Calculated properties

Crystal  Symmetry  Theory  Cell volume per atom [Å3/atom]
Ca2MoAgO6  #12  r²SCAN  13.0